r2SCAN gives an In atom (with a share of the trapped electrons; neighbours O at 2.15, 2.21 and 2.26 Å; nearest metal Zn at 3.05 Å; 1.56 Å from the defect) at an O vacancy (charge 0; the missing O was bonded to 2 In and 1 Zn; nearest metals In at 1.6 Å, In at 1.9 Å, Zn at 3.4 Å, Zn at 3.4 Å and Zn at 3.5 Å) in amorphous InGaZnO4 of low density (5.53 g/cm³) (remark: such values missed their lab check, which had only other elements; a learned potential made the glass) a ¹¹⁵In quadrupole coupling C_Q (eQV_zz/h) of -328 MHz and an asymmetry parameter of the nuclear quadrupole interaction of 0.30.